{"formula": "orthorhombic FeNiZn4CdAg", "sg": "Pmmm, No. 47", "case": "superlattice with a 1 + 1 repeat", "xc": "SOGGA", "remark": "doubtful", "total magnetic moment per atom [Bohr magnetons per atom]": 0.30}
{"formula": "hexagonal ordered AlAs0.5P0.5", "sg": "P-6m2, No. 187", "case": "superlattice with a 3 + 3 repeat", "xc": "LAK", "formation energy from the elements [eV per atom]": -0.24}
{"formula": "Y2Ni2Cu2ZnCd", "sg": "Pm", "case": "1 + 1 superlattice", "xc": "TASK", "density of states within about 0.4 eV of the Fermi energy [states/eV per atom]": 0.515}
{"formula": "orthorhombic ordered Sc2ZnSe0.5S0.5", "sg": "Amm2, No. 38", "case": "superlattice with a 1 + 1 repeat", "xc": "DFT-PBEsol", "atomic volume [Å3/atom]": 18.6}
{"formula": "hexagonal MnCrS4", "sg": "P-6m2, No. 187", "case": "superlattice with a 1 + 1 repeat", "xc": "HLE17", "density of states within about 0.4 eV of the Fermi energy [states/eV per atom]": 0.410, "spin polarization near EF [%]": 65.63, "largest local magnetic moment (spin contribution) [μB]": 3.348}
{"formula": "cubic cobalt", "sg": "Fm-3m, No. 225", "xc": "GW (G0W0 from PBEsol)", "density of states within about 0.4 eV of the Fermi energy [states/eV per atom]": 1.083, "spin polarization near EF [%]": -67.43}
{"formula": "orthorhombic YSi3", "sg": "Cmcm, No. 63", "xc": "AM05", "density of states within about 0.4 eV of the Fermi energy [states/eV per atom]": 0.348}
{"formula": "orthorhombic TaRuCoPt", "sg": "Pmmm, No. 47", "xc": "OFR2", "calculated energy gap [eV]": 0.00}
{"formula": "trigonal ordered K0.5Na0.5CuTe", "sg": "P-3m1, No. 164", "xc": "optB88-vdW", "hole conductivity effective mass (directional harmonic mean) [m₀]": 0.199, "GH [GPa]": 21.07, "isotropic Young's modulus in the Voigt–Reuss–Hill (VRH) scheme [GPa]": 52.99, "elastic stiffness constant C11 [GPa]": 99.06, "elastic stiffness constant C12 [GPa]": 40.59, "elastic stiffness constant C13 [GPa]": 16.29}
{"formula": "triclinic ordered Cs0.5K0.5AuCl4", "sg": "P-1, No. 2", "case": "superlattice with a 2 + 2 repeat", "xc": "DFT-r2SCAN", "formation energy from the elements [eV per atom]": -1.13}
{"formula": "tetragonal ordered Hf0.25Ti0.25Zr0.5TaGe", "sg": "P4mm, No. 99", "case": "superlattice with a 2 + 2 repeat", "xc": "PET-MAD-S 1.6 (machine-learned potential)", "atomic volume [Å3/atom]": 18.2}
{"formula": "tetragonal TaMo4", "sg": "I4/m, No. 87", "xc": "DFT-r2SCAN", "density of states within about 0.4 eV of the Fermi energy [states/eV per atom]": 0.477}
{"formula": "half-Heusler YbPdSb", "xc": "WC", "density of states within about 0.4 eV of the Fermi energy [states/eV per atom]": 5.361}
{"formula": "tetragonal TaMnNi2", "sg": "I4/mmm, No. 139", "xc": "r2SCAN-L", "total magnetic moment per atom [Bohr magnetons per atom]": 0.64}
{"formula": "trigonal TiCo2AsP", "sg": "P3m1, No. 156", "case": "superlattice with a 1 + 1 repeat", "xc": "SevenNet-l3i5 (machine-learned potential)", "formation energy from the elements [eV per atom]": -0.69}
{"formula": "orthorhombic TiGe", "sg": "Pnma, No. 62", "xc": "DFT-r2SCAN", "formation energy from the elements [eV per atom]": -0.64}